{"compound": "hexagonal TiW2NbSe8", "space_group": "#187", "system": "neutral tungsten vacancy, supercell size: 36 atoms, reference: pure elements", "method": "HSE06", "remark": "doubtful: it includes the strain energy of another functional's geometry", "formation energy [eV]": 5.6}
{"compound": "Cu2ZnSiSSe3", "space_group": "P1", "system": "neutral Cu vacancy, 40-atom cell, from the pure elements", "method": "HSE06", "remark": "doubtful: it includes the strain energy of another functional's geometry", "formation energy [eV]": 1.1}
{"compound": "rhombohedral Na2PbCdCl6", "space_group": "#146", "system": "neutral lead-on-sodium antisite (site 2 of 2), supercell size: 30 atoms, reference: pure elements", "method": "PET-OMat-S (machine-learned potential)", "formation energy [eV]": 2.6}
{"compound": "hexagonal Zn3STe2", "space_group": "#186", "system": "neutral sulfur vacancy, supercell size: 36 atoms, reference: pure elements", "method": "HSE06", "formation energy [eV]": 3.2}
{"compound": "Ni2CuAl3", "space_group": "P21/m", "system": "neutral Ni vacancy (site 1 of 2), 24-atom cell, from the pure elements", "method": "PBEsol", "formation energy [eV]": 1.3}
{"compound": "tetragonal Ba2AuSb", "space_group": "#123", "system": "neutral gold vacancy, supercell size: 32 atoms, reference: pure elements", "method": "vdW-DF2", "remark": "doubtful: it includes the strain energy of another functional's geometry", "formation energy [eV]": 1.5}
{"compound": "trigonal Ga3BAs4", "space_group": "#156", "system": "neutral hydrogen in an interstitial position, supercell size: 32 atoms, reference: pure elements", "method": "PBEsol", "formation energy [eV]": 0.0}
{"compound": "MgZnSSe", "space_group": "P63mc", "system": "neutral Mg vacancy, 32-atom cell, from the pure elements", "method": "PBEsol", "remark": "doubtful", "formation energy [eV]": 5.4}
{"compound": "Mg4La2PtCu", "space_group": "Amm2", "system": "neutral La vacancy (next to 10 Mg and 3 Pt), 32-atom cell, from the pure elements", "method": "AM05", "remark": "doubtful: it includes the strain energy of another functional's geometry", "formation energy [eV]": 2.7}
{"compound": "trigonal K3NaP2O6F2", "space_group": "#164", "system": "neutral fluorine vacancy, supercell size: 42 atoms, reference: pure elements", "method": "r2SCAN", "formation energy [eV]": 5.5}
{"compound": "orthorhombic Mo3VSe8", "space_group": "#25", "system": "neutral molybdenum vacancy (site 3 of 3), supercell size: 24 atoms, reference: pure elements", "method": "HSE06", "remark": "doubtful: it includes the strain energy of another functional's geometry", "formation energy [eV]": 6.2}
{"compound": "cubic Mn2O3", "space_group": "#206", "system": "neutral hydrogen in an interstitial position, 40-site supercell, μ_O at the O-rich limit", "method": "r2SCAN", "formation energy [eV]": 2.0}
{"compound": "Hf2ZrW3C6", "space_group": "C2/m", "system": "neutral Zr-on-Hf antisite, 24-atom cell, from the pure elements", "method": "r2SCAN", "formation energy [eV]": 0.1}
{"compound": "Pd3Ni3Ag2Sn4", "space_group": "P2/m", "system": "neutral Ag vacancy (site 2 of 2), 24-atom cell, from the pure elements", "method": "HSE06", "remark": "doubtful: it includes the strain energy of another functional's geometry", "formation energy [eV]": 0.6}
{"compound": "tetragonal Co3CuAl2", "space_group": "#99", "system": "neutral aluminum vacancy (next to 4 Al, 9 Co and 1 Cu), supercell size: 24 atoms, reference: pure elements", "method": "MS0", "remark": "doubtful: it includes the strain energy of another functional's geometry", "formation energy [eV]": 2.6}
{"compound": "tetragonal Mg3Sc2Au2Zn", "space_group": "#115", "system": "neutral zinc-on-gold antisite (14-fold site), supercell size: 32 atoms, reference: pure elements", "method": "MACE-MPA-0 (machine-learned potential)", "formation energy [eV]": 1.1}
{"compound": "cubic V2WFe", "space_group": "#225", "system": "neutral iron vacancy, supercell size: 32 atoms, reference: pure elements", "method": "r2SCAN", "formation energy [eV]": 3.0}
{"compound": "rhombohedral La3Y3ScSe8", "space_group": "#166", "system": "neutral yttrium vacancy, supercell size: 30 atoms, reference: pure elements", "method": "PBEsol", "remark": "doubtful", "formation energy [eV]": 2.3}
{"compound": "cubic BaSrHgSn", "space_group": "#216", "system": "neutral mercury vacancy, supercell size: 32 atoms, reference: pure elements", "method": "r2SCAN+rVV10", "formation energy [eV]": 0.7}
{"compound": "ZrTi2MoN2", "space_group": "P2/m", "system": "neutral H interstitial, 24-atom cell, from the pure elements", "method": "LDA", "remark": "doubtful: it includes the strain energy of another functional's geometry", "formation energy [eV]": -0.8}
{"compound": "hexagonal LiO", "space_group": "#187", "system": "neutral oxygen vacancy, 48-site supercell, μ_O at the O-rich limit", "method": "SevenNet-0 (machine-learned potential)", "remark": "doubtful: the cell, or its vacuum, may be too small for this result", "formation energy [eV]": -0.4}
{"compound": "cubic LaAuCu4", "space_group": "#216", "system": "neutral lanthanum vacancy, supercell size: 24 atoms, reference: pure elements", "method": "HSE06", "remark": "doubtful: it includes the strain energy of another functional's geometry", "formation energy [eV]": 3.5}
{"compound": "CuIn2", "space_group": "I41/acd", "system": "neutral Cu vacancy, 24-atom cell, In-rich", "method": "HSE06", "remark": "doubtful: it includes the strain energy of another functional's geometry", "formation energy [eV]": 0.3}
{"compound": "tetragonal TaVW4Mo2", "space_group": "#115", "system": "neutral tungsten vacancy (site 3 of 3), supercell size: 32 atoms, reference: pure elements", "method": "r2SCAN", "formation energy [eV]": 4.1}